KZnP (P63/mmc) by PBEsol, with the gap widened to HSE06's → electronic permittivity with the gap widened to HSE06's 7.5, static permittivity with the gap widened to HSE06's 11.7
Ce2Ni3ZnSi4(103) (P-4m2) by r2SCAN → surface energy 1.4 J/m2
Sc3Si2 (P4/mbm) by r2SCAN → density 3.27 g/cm³, energy above competing phases 54 meV/atom, cohesive energy 5.05 eV/atom, states at Fermi level 0.75 per eV per atom
ecandrewsite (ZnTiO3) by r²SCAN+rVV10 → lattice thermal conductivity in its best direction at 300 K by the Boltzmann equation in r2SCAN 7.18 W/(m K)